monoclinic Cs3La3TeS5 (space group #8)
functional: LDA
remark: doubtful
hole mass (harmonic mean over directions): 1.377 m_e

trigonal K2PbSnP2 (space group #156)
functional: LDA
hole mass (harmonic mean over directions): 0.355 m_e
shear modulus (Hill average): 20.76 GPa
Young's modulus (Hill average): 51.33 GPa
elastic constant C11: 69.50 GPa
elastic constant C12: 20.86 GPa

hexagonal Li2Ba2PAs (space group #187)
functional: PBEsol+D3(BJ)
hole mass (harmonic mean over directions): 0.283 m_e

tetragonal Cs2GaF5 (space group #123)
functional: PBEsol
hole mass (harmonic mean over directions): 4.574 m_e
shear modulus (Hill average): 13.64 GPa
Young's modulus (Hill average): 34.57 GPa
elastic constant C11: 41.16 GPa
elastic constant C12: 5.74 GPa

orthorhombic Sr6Cu2AuBi3 (space group #71)
functional: HISS
remark: doubtful
hole mass (harmonic mean over directions): 0.112 m_e

tetragonal Ag2ZnCl4 (space group #82)
functional: WC
hole mass (harmonic mean over directions): 2.352 m_e

monoclinic BiPTe2I2 (space group #6)
functional: N12
hole mass (harmonic mean over directions): 1.127 m_e

K2PbSe2 (space group P-3m1)
functional: TASK
remark: doubtful
hole mass (harmonic mean over directions): 1.877 m_e

tetragonal CuSc3As2Te2 (space group #115)
functional: PBEsol
hole mass (harmonic mean over directions): 0.811 m_e
shear modulus (Hill average): 6.46 GPa
Young's modulus (Hill average): 18.67 GPa
elastic constant C11: 71.76 GPa
elastic constant C12: 45.18 GPa

tetragonal NaBiF4 (space group #123)
functional: PBEsol
remark: doubtful
hole mass (harmonic mean over directions): 2.332 m_e

monoclinic YScNb2O8 (space group #3)
functional: PBEsol
hole mass (harmonic mean over directions): 1.873 m_e
highest zone-centre vibration of the computed cell: 799.5 cm⁻¹

tetragonal CsLiZnTe2 (space group #119)
functional: LDA
hole mass (harmonic mean over directions): 0.407 m_e